Computed values

monoclinic Ti₅TaC₆ (space group #12)
functional: r2SCAN meta-GGA
r.m.s. amplitude of vibration of titanium parallel to the a axis at 298 K: 0.051 angstrom
rms displacement of Ti along the b axis at 298 K: 0.050 angstrom
rms displacement of Ti along c at 298 K: 0.050 angstrom
r.m.s. amplitude of vibration of tantalum parallel to the a axis at 298 K: 0.046 angstrom
rms displacement of Ta along the b axis at 298 K: 0.046 angstrom
rms displacement of Ta along c at 298 K: 0.046 angstrom

Tl-1212 TlBa₂PrCu₂O₇
functional: HSE06 hybrid DFT
optical dielectric constant: 5.03
real part of the refractive index: 2.24
double refraction: 0.079
R (below Eg): 0.147
electronic part of the polarisability (αel): 26.3 Å³ per formula unit